| Formula | Case | Method | Remark | Distance between the attacked Si and the leaving N [angstrom] | Distance from the molecule-derived O to the attacked Si site [angstrom] | Distance d(O–H) between the molecule's O and the H being transferred [angstrom] | Interatomic distance between the departing N and the migrating H [angstrom] |
|---|---|---|---|---|---|---|---|
| Si28B24N54C8H10 model of amorphous SiBCN with 8 at.% hydrogen | reaction Si-N + CH3OH → Si-OCH3 + H-N of one molecule with one Si-N bond, product of attack at the Si of one SiN4 unit, on a typical 1.79 Å bond whose leaving N was shared by 3 Si at 114° and 132° to it | r2SCAN+rVV10 | the glass is a bond-switching model; other bonds change too; the attacked bond doesn't fully break | 2.02 | 1.89 | 3.79 | 1.03 |